First-principles data

We ran Buckingham (force field) on brookite (TiO$_{2}$) (under uniaxial strain of -0.5% in the [010] direction) and found that its strain-induced change in total energy is 0.106 meV/atom and its σ (uniaxial, tension positive) is -0.522 GPa.
We ran PET-MAD-S 1.6 (machine-learned potential) on PdNiAs [P-62m] (under uniaxial strain of +1.2% in the [11-20] direction) and found that its strain-induced change in total energy is 0.617 meV/atom and its σ (uniaxial, tension positive) is 1.209 GPa.
We ran DFT (PBEsol) on orthorhombic perovskite ScAlO$_{3}$ (under uniaxial strain of +1.5% in the [001] direction) and found that its strain-induced change in total energy is 1.951 meV/atom and its σ (uniaxial, tension positive) is 4.757 GPa.
When GeSi$_{2}$O$_{6}$ [C2] (under biaxial strain of +3% in the (001) plane) is calculated with DFT (PBEsol), the strain-induced change in total energy is 4.235 meV/atom and the avg. in-plane stress (+ = tension) is 2.022 GPa.
We ran MACE-MPA-0 (machine-learned potential) on Ru3Co3Ni [R3m] (+3% uniaxial strain along [0001], other dimensions held) and found that its strain-induced change in total energy is 12.84 meV/atom and its σ (uniaxial, tension positive) is 10.54 GPa.
When Ta2Nb3N5 [P-6m2] (+2.4% biaxial strain in the (0001) plane, other dimensions held) is calculated with SevenNet-l3i5 (machine-learned potential), the strain-induced change in total energy is 30.30 meV/atom and the avg. in-plane stress (+ = tension) is 17.42 GPa.
When ordered Sn$_{0.375}$Si$_{0.125}$Ge$_{0.5}$ [P3m1] (under biaxial strain of -1.5% in the (11-20) plane) is calculated with GFN1-xTB (tight binding), the strain-induced change in total energy is 2.568 meV/atom and the avg. in-plane stress (+ = tension) is -1.000 GPa.
We ran r2SCAN meta-GGA on clinoenstatite (MgSiO3) [P21/c] (+1.6% biaxial strain in the (010) plane, other dimensions held) and found that its strain-induced change in total energy is 4.746 meV/atom and its avg. in-plane stress (+ = tension) is 4.342 GPa.